First-principles data

DD-PBE0 on HSE06 geometries predicts that the complex formed by O-site F and O-site C in monoclinic Ga₂O₃ (charge 0, spin 1/2, on the O site with 3 Ga at a mean 1.91 Å and the O site with 3 Ga at a mean 1.87 Å, about C1 symmetry, nucleus: Ga with 1 C at 1.88 Å and 3 O at 1.92 to 1.99 Å, 1.88 Å from the atom with the most spin) (remark: this charge is never the stable one) has a ⁶⁹Ga quadrupolar coupling constant CQ of -73.8 MHz and a spin density integrated over the atom's Voronoi cell of 0.009 electrons.

DD-PBE0 on HSE06 geometries predicts that O-site P in ZnGaInO₄ (space group P2/m) (Ga and Zn ordered in rows, charge +2, spin 1/2, on the O site with 2 Ga and 2 Zn at a mean 2.03 Å, about C1 symmetry, nucleus: Ga with 4 O at 1.85 to 2.18 Å and 1 P at 2.32 Å, 2.32 Å from the atom with the most spin) (remark: this charge is never the stable one) has a ⁶⁹Ga quadrupolar coupling constant CQ of 24.5 MHz and a spin density integrated over the atom's Voronoi cell of 0.025 electrons.